Negative charge carriers (e⁻) in NiHf2S4 [#8] was studied in r2SCAN+SOC (remark: The undoped crystal's own electrons and holes change the coefficient by 10 μV/K or more up to 10¹⁸ per cm³ at 300 K, up to 10¹⁹ at 600 K and up to 10²⁰ at 900 K, and the second set's often at heavier doping and lower temperature too. Those values hang on the gap, and on giving electrons and holes the same relaxation time. r2SCAN usually makes a gap too narrow. HSE06 gives these bands a gap of 0.88 eV), where its thermopower at 600 K for a doping level of 1e+18 cm⁻³ equals -62 μV K⁻¹, its thermopower at 600 K for a doping level of 1e+19 cm⁻³ equals -248 μV K⁻¹, its thermopower at 600 K for a doping level of 1e+20 cm⁻³ equals -285 μV K⁻¹ and its thermopower at 600 K for a doping level of 1e+21 cm⁻³ equals -112 μV K⁻¹.

Within HSE06+SOC, holes in AgGaTe2 [I-42d] is found to have a thermopower at 600 K for a doping level of 1e+18 cm⁻³ of 513 μV K⁻¹, a thermopower at 600 K for a doping level of 1e+19 cm⁻³ of 322 μV K⁻¹, a thermopower at 600 K for a doping level of 1e+20 cm⁻³ of 162 μV K⁻¹ and a thermopower at 600 K for a doping level of 1e+21 cm⁻³ of 57 μV K⁻¹.

Within r2SCAN+SOC, holes in MgHgCd2S4 [I-42m] is found to have a thermopower at 600 K for a doping level of 1e+18 cm⁻³ of 712 μV K⁻¹, a thermopower at 600 K for a doping level of 1e+19 cm⁻³ of 514 μV K⁻¹, a thermopower at 600 K for a doping level of 1e+20 cm⁻³ of 319 μV K⁻¹ and a thermopower at 600 K for a doping level of 1e+21 cm⁻³ of 140 μV K⁻¹.

Negative charge carriers (e⁻) in AgZnF3 [#167] was studied in HSE06+SOC, where its thermopower at 600 K for a doping level of 1e+18 cm⁻³ equals -478 μV K⁻¹, its thermopower at 600 K for a doping level of 1e+19 cm⁻³ equals -283 μV K⁻¹ and its thermopower at 600 K for a doping level of 1e+20 cm⁻³ equals -113 μV K⁻¹.

Within r2SCAN+SOC, valence-band holes in YAgSe2 [#19] is found to have a thermopower at 600 K for a doping level of 1e+18 cm⁻³ of 521 μV K⁻¹, a thermopower at 600 K for a doping level of 1e+19 cm⁻³ of 325 μV K⁻¹, a thermopower at 600 K for a doping level of 1e+20 cm⁻³ of 147 μV K⁻¹ and a thermopower at 600 K for a doping level of 1e+21 cm⁻³ of 67 μV K⁻¹.

Holes in calcite-type InBO3 [R-3c] was studied in r2SCAN+SOC, where its thermopower at 600 K for a doping level of 1e+18 cm⁻³ equals 811 μV K⁻¹, its thermopower at 600 K for a doping level of 1e+19 cm⁻³ equals 613 μV K⁻¹, its thermopower at 600 K for a doping level of 1e+20 cm⁻³ equals 415 μV K⁻¹ and its thermopower at 600 K for a doping level of 1e+21 cm⁻³ equals 219 μV K⁻¹.

Electrons in CsNdO2 [P63/mmc] was studied in hybrid DFT (HSE06), where its thermopower at 600 K for a doping level of 1e+18 cm⁻³ equals -608 μV K⁻¹, its thermopower at 600 K for a doping level of 1e+19 cm⁻³ equals -411 μV K⁻¹, its thermopower at 600 K for a doping level of 1e+20 cm⁻³ equals -220 μV K⁻¹ and its thermopower at 600 K for a doping level of 1e+21 cm⁻³ equals -69 μV K⁻¹.

Valence-band holes in Rb2PtH4 [#136] was studied in HSE06+SOC (remark: The holes are so heavy that they may hop rather than move in bands, which the calculation assumes), where its thermopower at 600 K for a doping level of 1e+18 cm⁻³ equals 845 μV K⁻¹, its thermopower at 600 K for a doping level of 1e+19 cm⁻³ equals 646 μV K⁻¹, its thermopower at 600 K for a doping level of 1e+20 cm⁻³ equals 448 μV K⁻¹ and its thermopower at 600 K for a doping level of 1e+21 cm⁻³ equals 245 μV K⁻¹.

Valence-band holes in Rb2SiAs2 [#72] was studied in HSE06+SOC, where its thermopower at 600 K for a doping level of 1e+18 cm⁻³ equals 611 μV K⁻¹, its thermopower at 600 K for a doping level of 1e+19 cm⁻³ equals 414 μV K⁻¹, its thermopower at 600 K for a doping level of 1e+20 cm⁻³ equals 226 μV K⁻¹ and its thermopower at 600 K for a doping level of 1e+21 cm⁻³ equals 80 μV K⁻¹.

Within HSE06+SOC, valence-band holes in SLAO [#107] is found to have a thermopower at 600 K for a doping level of 1e+18 cm⁻³ of 787 μV K⁻¹, a thermopower at 600 K for a doping level of 1e+19 cm⁻³ of 589 μV K⁻¹, a thermopower at 600 K for a doping level of 1e+20 cm⁻³ of 392 μV K⁻¹ and a thermopower at 600 K for a doping level of 1e+21 cm⁻³ of 200 μV K⁻¹.

Negative charge carriers (e⁻) in BaCa2S3 [#164] was studied in HSE06+SOC, where its thermopower at 600 K for a doping level of 1e+18 cm⁻³ equals -591 μV K⁻¹, its thermopower at 600 K for a doping level of 1e+19 cm⁻³ equals -394 μV K⁻¹, its thermopower at 600 K for a doping level of 1e+20 cm⁻³ equals -204 μV K⁻¹ and its thermopower at 600 K for a doping level of 1e+21 cm⁻³ equals -61 μV K⁻¹.

Valence-band holes in CdGa4Sb4S [#160] was studied in r2SCAN+SOC (remark: The undoped crystal's own electrons and holes change the coefficient by 10 μV/K or more up to 10¹⁸ per cm³ at 600 K and up to 10¹⁹ at 900 K, and the second set's often at heavier doping and lower temperature too. Those values, of which some even have their sign reversed, hang on the gap, and on giving electrons and holes the same relaxation time. r2SCAN usually makes a gap too narrow. HSE06 gives these bands a gap of 0.55 eV), where its thermopower at 600 K for a doping level of 1e+18 cm⁻³ equals 184 μV K⁻¹, its thermopower at 600 K for a doping level of 1e+19 cm⁻³ equals 196 μV K⁻¹ and its thermopower at 600 K for a doping level of 1e+20 cm⁻³ equals 85 μV K⁻¹.

Valence-band holes in PbLa3VO8 [#63] was studied in r2SCAN+SOC, where its thermopower at 600 K for a doping level of 1e+18 cm⁻³ equals 774 μV K⁻¹, its thermopower at 600 K for a doping level of 1e+19 cm⁻³ equals 576 μV K⁻¹, its thermopower at 600 K for a doping level of 1e+20 cm⁻³ equals 377 μV K⁻¹ and its thermopower at 600 K for a doping level of 1e+21 cm⁻³ equals 176 μV K⁻¹.

Within r2SCAN+SOC, valence-band holes in γ-tristrontium tungstate (remark: The holes are so heavy that they may hop rather than move in bands, which the calculation assumes) is found to have a thermopower at 600 K for a doping level of 1e+18 cm⁻³ of 784 μV K⁻¹, a thermopower at 600 K for a doping level of 1e+19 cm⁻³ of 586 μV K⁻¹, a thermopower at 600 K for a doping level of 1e+20 cm⁻³ of 388 μV K⁻¹ and a thermopower at 600 K for a doping level of 1e+21 cm⁻³ of 189 μV K⁻¹.

Valence-band holes in Al2CTe [#122] was studied in r2SCAN+SOC (remark: The undoped crystal's own electrons and holes change the coefficient by 10 μV/K or more up to 10¹⁸ per cm³ at 900 K, and the second set's often at heavier doping and lower temperature too. Those values hang on the gap, and on giving electrons and holes the same relaxation time. r2SCAN usually makes a gap too narrow. HSE06 gives these bands a gap of 1.26 eV), where its thermopower at 600 K for a doping level of 1e+18 cm⁻³ equals 699 μV K⁻¹, its thermopower at 600 K for a doping level of 1e+19 cm⁻³ equals 501 μV K⁻¹, its thermopower at 600 K for a doping level of 1e+20 cm⁻³ equals 310 μV K⁻¹ and its thermopower at 600 K for a doping level of 1e+21 cm⁻³ equals 139 μV K⁻¹.

Within HSE06+SOC, valence-band holes in SbS2 [#12] is found to have a thermopower at 600 K for a doping level of 1e+18 cm⁻³ of 611 μV K⁻¹, a thermopower at 600 K for a doping level of 1e+19 cm⁻³ of 414 μV K⁻¹, a thermopower at 600 K for a doping level of 1e+20 cm⁻³ of 229 μV K⁻¹ and a thermopower at 600 K for a doping level of 1e+21 cm⁻³ of 95 μV K⁻¹.

Valence-band holes in ordered CdGeAs1.5P0.5 [#5] was studied in HSE06+SOC, where its thermopower at 600 K for a doping level of 1e+18 cm⁻³ equals 501 μV K⁻¹, its thermopower at 600 K for a doping level of 1e+19 cm⁻³ equals 314 μV K⁻¹, its thermopower at 600 K for a doping level of 1e+20 cm⁻³ equals 170 μV K⁻¹ and its thermopower at 600 K for a doping level of 1e+21 cm⁻³ equals 76 μV K⁻¹.

Negative charge carriers (e⁻) in calcium hexafluoroarsenate [#115] was studied in r2SCAN+SOC, where its thermopower at 600 K for a doping level of 1e+18 cm⁻³ equals -562 μV K⁻¹, its thermopower at 600 K for a doping level of 1e+19 cm⁻³ equals -365 μV K⁻¹, its thermopower at 600 K for a doping level of 1e+20 cm⁻³ equals -179 μV K⁻¹ and its thermopower at 600 K for a doping level of 1e+21 cm⁻³ equals -49 μV K⁻¹.

Within r2SCAN+SOC, negative charge carriers (e⁻) in tungsten diselenide [#187] (remark: The undoped crystal's own electrons and holes change the coefficient by 10 μV/K or more up to 10¹⁸ per cm³ at 900 K, and the second set's often at heavier doping and lower temperature too. Those values hang on the gap, and on giving electrons and holes the same relaxation time. r2SCAN usually makes a gap too narrow. HSE06 gives these bands a gap of 1.46 eV) is found to have a thermopower at 600 K for a doping level of 1e+18 cm⁻³ of -661 μV K⁻¹, a thermopower at 600 K for a doping level of 1e+19 cm⁻³ of -463 μV K⁻¹, a thermopower at 600 K for a doping level of 1e+20 cm⁻³ of -272 μV K⁻¹ and a thermopower at 600 K for a doping level of 1e+21 cm⁻³ of -117 μV K⁻¹.

Within r2SCAN+SOC, electrons in Ag3PSe4 [Pmn21] (remark: The undoped crystal's own electrons and holes change the coefficient by 10 μV/K or more up to 10¹⁸ per cm³ at 900 K, and the second set's often at heavier doping and lower temperature too. Those values hang on the gap, and on giving electrons and holes the same relaxation time. r2SCAN usually makes a gap too narrow. HSE06 gives these bands a gap of 1.40 eV) is found to have a thermopower at 600 K for a doping level of 1e+18 cm⁻³ of -375 μV K⁻¹, a thermopower at 600 K for a doping level of 1e+19 cm⁻³ of -190 μV K⁻¹ and a thermopower at 600 K for a doping level of 1e+20 cm⁻³ of -80 μV K⁻¹.

Electrons in K4SiO4 [P21/c] was studied in HSE06+SOC, where its thermopower at 600 K for a doping level of 1e+18 cm⁻³ equals -492 μV K⁻¹, its thermopower at 600 K for a doping level of 1e+19 cm⁻³ equals -296 μV K⁻¹ and its thermopower at 600 K for a doping level of 1e+20 cm⁻³ equals -124 μV K⁻¹.

Negative charge carriers (e⁻) in sodium chromate [#63] was studied in r2SCAN+SOC, where its thermopower at 600 K for a doping level of 1e+18 cm⁻³ equals -810 μV K⁻¹, its thermopower at 600 K for a doping level of 1e+19 cm⁻³ equals -612 μV K⁻¹, its thermopower at 600 K for a doping level of 1e+20 cm⁻³ equals -414 μV K⁻¹ and its thermopower at 600 K for a doping level of 1e+21 cm⁻³ equals -219 μV K⁻¹.

Within r2SCAN+SOC, valence-band holes in ABBF [#146] is found to have a thermopower at 600 K for a doping level of 1e+18 cm⁻³ of 805 μV K⁻¹, a thermopower at 600 K for a doping level of 1e+19 cm⁻³ of 607 μV K⁻¹, a thermopower at 600 K for a doping level of 1e+20 cm⁻³ of 409 μV K⁻¹ and a thermopower at 600 K for a doping level of 1e+21 cm⁻³ of 215 μV K⁻¹.

Within HSE06+SOC, valence-band holes in CaHfGe2O7 [#5] is found to have a thermopower at 600 K for a doping level of 1e+18 cm⁻³ of 767 μV K⁻¹, a thermopower at 600 K for a doping level of 1e+19 cm⁻³ of 569 μV K⁻¹, a thermopower at 600 K for a doping level of 1e+20 cm⁻³ of 372 μV K⁻¹ and a thermopower at 600 K for a doping level of 1e+21 cm⁻³ of 183 μV K⁻¹.